DFT results

DFT-PBEsol gives HoFe2Sn2 intermetallic (space group I4/mmm) (in the HoRu2Sn2 lattice) a net magnetic moment μ of 1.6 μ_B/atom.

DFT-PBEsol gives ScInN2 (scandium indium nitride) (space group Pm) (-3% uniaxial deformation along [100]) a total energy per atom referenced to zero strain of 11.14 meV per atom and a longitudinal stress in uniaxial tension (+) or compression (−) of -9.911 GPa.